## θ-aluminum(III) oxide (C2/m, No. 12), complex formed by Ga on the Al site and an O vacancy, charge -1, spin 1/2, on the Al site with 4 O at a mean 1.77 Å and the O site with 3 Al at a mean 1.79 Å, about C1 symmetry, nucleus: O with 2 Al at 1.80 to 1.84 Å and 1 Ga at 1.91 Å, 4.36 Å from the atom with the most spin
HSE results
isotropic hyperfine interaction with the oxygen-17 nucleus: -62.9 MHz
anisotropic ¹⁷O hyperfine coupling constant b (A∥ = a + 2b): -6.24 MHz
¹⁷O quadrupolar coupling constant CQ: 2.64 MHz
ηQ: 0.36
net unpaired spin inside the atomic Voronoi polyhedron: 0.042 electrons
Ns↑ − Ns↓ in the atom's PAW sphere: 0.007 electrons